Simulation summary

Within r2SCAN+rVV10, Pd3AuBi6Sb2 (space group R-3) is found to have a modulus of rigidity of 23 GPa and a Young's modulus E of 63 GPa.
The (102) surface of Ag2CuSbTe4 (space group I-42m) was studied in r2SCAN+rVV10, where its surface energy γ equals 0.34 J/m².